Simulation summary

Task: estimate the DFT (LDA) result for CuIrGeS4 [Imma].
Answer: calculated width of the largest electronic gap close to EF 0.558 eV and calculated E_LUMO − E_HOMO 0.558 eV

Task: estimate the DFT-PBEsol result for a substitutional platinum impurity at the zirconium site (Pt_Zr) in monoclinic ZrO2 (1/8 substitution).
Answer: energy of substitution 9.93 eV

Task: estimate the r²SCAN+D3(BJ) result for the (100) face of CaAg2SiSe4 [I222] (3.5 Å thick).
Answer: EA 3.54 eV

Task: estimate the DFT-PBEsol result for a neutral nitrogen interstitial (N_i) in TaFePt14 [P4/mmm] (32-site supercell, all Δμ = 0 relative to the elemental phases).
Answer: formation energy 2.41 eV

Task: estimate the DFT-r2SCAN result for a neutral niobium-on-indium antisite defect (Nb_In) in NbIn [I4/mmm] (cell size N_atoms = 24).
Answer: average nearest-neighbor outward relaxation at the defect site -0.069 angstrom and maximum displacement of a host atom from its unrelaxed position 0.242 angstrom

Q: What does DFT-HSE06 give for the (100) face of CaHOF [Pmn21] (10.6 Å thick)?
A: The EA is 1.17 eV.

Q: What does DFT (LDA) give for orthorhombic Ga2Se3 [Imm2]?
A: The calculated width of the largest electronic gap close to EF is 0.353 eV and the calculated E_LUMO − E_HOMO is 0.353 eV.
When Ga2Se3 (phase not stated) is measured, the band gap is 1.9 eV.

Q: What does DFT-PBEsol give for the (010) face of SnSi3C [Imm2] (3.8 Å thick)?
A: The DOS within ~0.2 eV of EF is 0.225 states/eV per atom.

Q: What does SevenNet-l3i5 (machine-learned potential) give for the (110) surface of CaLaS2 [P4/mmm] (11.5 Å film)?
A: The surface formation energy is 0.42 J/m².

Q: What does DFT-PBEsol give for a substitutional cobalt impurity at the tin site (Co_Sn) in CdSnP2 chalcopyrite (1/8 substitution)?
A: The M_tot per cell is 0.935 Bohr magnetons and the largest local magnetic moment (spin contribution) is 0.514 Bohr magnetons.

Task: estimate the DFT-HSE06 result for a substitutional manganese impurity at the titanium site (Mn_Ti) in Ti6Rh7Al16 [Fm-3m] (1/6 substitution).
Answer: DOS within ~0.4 eV of EF 0.261 states/eV per atom

Q: What does DFT-r2SCAN give for Zr6NiSi5 [Amm2] (middle impurity pair)?
A: The DOS within ~0.4 eV of EF is 0.541 states/eV per atom.

Q: What does DFT-r2SCAN give for a neutral antimony-on-chlorine antisite defect (Sb_Cl) (site 1 of 2) in K2NaSbCl6 [R3] (cell size N_atoms = 30)?
A: The calculated width of the largest electronic gap close to EF is 1.413 eV and the calculated E_LUMO − E_HOMO is 1.413 eV.

Task: estimate the mBEEF result for the (11-20) face of YPd2ZnGa2 [P-3m1] (8.5 Å thick) (remark: doubtful: it includes the strain energy of another functional's geometry).
Answer: surface formation energy 1.25 J/m²

Q: What does PET-OMat-S (machine-learned potential) give for the (101) face of U2SbN2 [I4/mmm] (7.3 Å thick)?
A: The surface formation energy is 1.12 J/m².

Q: What does DFT-r2SCAN give for a neutral zinc vacancy (V_Zn) (site 3 of 4) in ordered ZnSe0.25Te0.75 [P3m1] (32-site supercell, all Δμ = 0 relative to the elemental phases) (remark: doubtful)?
A: The formation energy is 2.44 eV.

Q: What does PET-OMat-S (machine-learned potential) give for the (010) face of Ni2Zr3Ge4 [C2/m] (8.0 Å thick)?
A: The surface formation energy is 1.45 J/m².

Q: What does N12 give for Co2Ni8Zn [C2/m] (remark: doubtful: it includes the strain energy of another functional's geometry)?
A: The formation energy from the elements is -0.05 eV atom⁻¹.

Task: estimate the mBEEF result for a free-standing 2D crystal of HgTeCl [P-1] (3-layer-thick film).
Answer: electron effective mass 0.20 m₀

Q: What does DFT-PBEsol give for NaUO4 [R-3m]?
A: The DOS within ~0.4 eV of EF is 0.391 states/eV per atom.

Q: What does PET-OMAD-S (machine-learned potential) give for the (110) face of Pt4Ag5 [I4/mmm] (12.0 Å thick)?
A: The surface formation energy is 1.78 J/m².

Task: estimate the DFT-r2SCAN result for a neutral oxygen vacancy (V_O) (site 1 of 3) in Y3O4Cl [Cmcm] (cell size N_atoms = 32).
Answer: calculated width of the largest electronic gap close to EF 3.209 eV and calculated E_LUMO − E_HOMO 1.296 eV

Task: estimate the LAK result for a substitutional chlorine impurity at the selenium site (Cl_Se) (site 2 of 2) in ordered PbS0.375Se0.5Te0.125 [P4/mmm] (1/8 substitution) (remark: doubtful).
Answer: M_tot per cell 0.065 Bohr magnetons and largest local magnetic moment (spin contribution) 0.016 Bohr magnetons

Task: estimate the DFT-r2SCAN result for a substitutional scandium impurity at the silver site (Sc_Ag) in chalcopyrite AgInSe2 (1/10 substitution).
Answer: lattice parameter a 6.153 angstrom, c 12.04 angstrom, mean dopant-site bond length (CN = 4) 2.621 angstrom and volumetric strain based on volume per atom 1.497 %

Task: estimate the HSE12s result for the (100) face of Zr3SiO [Cmcm] (5.2 Å thick) (remark: doubtful: it includes the strain energy of another functional's geometry).
Answer: surface formation energy 2.04 J/m²

Q: What does DFT-HSE06 give for the (110) face of ordered Ta0.625Nb0.375 [P4/mmm] (7.0 Å thick) (remark: doubtful)?
A: The DOS within ~0.2 eV of EF is 0.972 states/eV per atom.

Task: estimate the DFT-PBEsol result for HfTiNb4Ga6 [C2/m].
Answer: bulk modulus B 148 GPa

Q: What does r²SCAN+rVV10 give for Br substituting for I (3-fold site) in SrIn2I4 [C2/m] (1 in 20)?
A: The calculated width of the largest electronic gap close to EF is 2.442 eV and the calculated E_LUMO − E_HOMO is 2.442 eV.

Q: What does DFT-r2SCAN give for Ti2Pd5 [P-1]?
A: The lattice parameter a is 4.689 angstrom, the unit cell dimension b is 6.715 angstrom and the c is 7.208 angstrom.

Q: What does DFT-r2SCAN give for the (100) face of KAuTe2 [P4/mbm] (16.1 Å thick)?
A: The EA is 4.29 eV.

Q: What does DFT-PBEsol give for the (110) face of Sc3CoIn2 [P4/mmm] (4.5 Å thick)?
A: The DOS within ~0.2 eV of EF is 0.790 states/eV per atom and the largest local magnetic moment (spin contribution) is 0.000 Bohr magnetons.

Q: What does WC give for MgYAu2 [P4/mmm] (remark: doubtful)?
A: The DOS within ~0.2 eV of EF is 0.523 states/eV per atom and the average band velocity magnitude at EF is 6.251 10⁵ m/s.